Relaxed structures from a DFT study of the gas-phase ligand exchange WOCl4 + Ga(CH3)3 → WO(CH3)Cl3 + Ga(CH3)2Cl

They can include metastable forms and fragments. Learned potentials proposed many of the starting structures.

The products' complex (3 C, 4 Cl, 1 Ga, 9 H, 1 O and 1 W atoms, singlet), relaxed in ωB97X-D3(BJ):
19
pbc="F F F"
W 0.826 1.812 1.202
Cl 0.819 0.383 3.003
Cl 1.664 -0.262 0.091
Cl -1.518 0.639 0.702
Cl -0.471 3.483 1.951
O 2.334 2.505 1.357
Ga -0.513 -1.282 -0.134
C -0.58 -2.658 1.243
H -1.6 -3.066 1.326
H 0.102 -3.487 0.998
H -0.291 -2.242 2.218
C -0.812 -1.302 -2.064
H -1.862 -1.549 -2.286
H -0.174 -2.059 -2.547
H -0.587 -0.325 -2.515
C 0.684 2.257 -0.881
H 1.664 2.168 -1.366
H 0.381 3.32 -0.879
H -0.064 1.665 -1.417

An intermediate (3 C, 4 Cl, 1 Ga, 9 H, 1 O and 1 W atoms, singlet), relaxed in ωB97X-D3(BJ):
19
pbc="F F F"
W -1.614 0.134 1.739
Cl 0.505 -1.02 1.882
Cl -3.57 1.273 1.426
Cl -0.455 2.06 2.095
Cl -2.388 -1.675 0.595
O -1.927 -0.332 3.307
Ga 0.795 -0.25 -0.397
C 0.792 -1.943 -1.39
H -0.103 -2.541 -1.164
H 1.681 -2.547 -1.15
H 0.804 -1.749 -2.476
C 2.306 0.99 -0.208
H 3.227 0.454 0.067
H 2.494 1.509 -1.163
H 2.109 1.754 0.558
C -0.964 0.786 -0.731
H -1.926 1.139 -0.328
H -0.487 1.732 -1.038
H -1.279 0.225 -1.625
